DFT results

## amorphous phase of In-Ga-Zn-O with 10:1:1 cation stoichiometry, In atom (bonded to 5 O at 2.07 to 2.29 Å), pristine structure from quench run 3
HSE06 on r2SCAN geometries results
remark: such values missed their lab check, which had only other elements; a learned potential made the glass
quadrupole coupling C_Q of ¹¹⁵In: 132 MHz

## low-density amorphous InGaZnO$_4$ (5.24 g/cm³), In atom (bonded to 5 O; to 6 O without the defect; 2.07 Å from the defect) at an O vacancy (charge 0; the missing O was bonded to 2 In and 2 Zn; nearest metals In at 1.7 Å, Zn at 1.9 Å, In at 2.1 Å, Zn at 2.1 Å and Ga at 3.4 Å)
HSE06 on r2SCAN geometries results
remark: such values missed their lab check, which had only other elements; a learned potential made the glass
quadrupole coupling C_Q of ¹¹⁵In: -211 MHz

## amorphous In$_2$O$_3$, In atom (bonded to 6 O at 2.06 to 2.57 Å), pristine structure from quench run 3
HSE06 on r2SCAN geometries results
remark: such values missed their lab check, which had only other elements; a learned potential made the glass
quadrupole coupling C_Q of ¹¹⁵In: -297 MHz

## amorphous ternary oxide containing indium and gallium in a mole ratio of 3 to 1, In atom (bonded to 6 O at 2.11 to 2.45 Å), pristine structure from quench run 4
r2SCAN results
remark: such values missed their lab check, which had only other elements; a learned potential made the glass
quadrupole coupling C_Q of ¹¹⁵In: -120 MHz
field-gradient asymmetry η: 0.75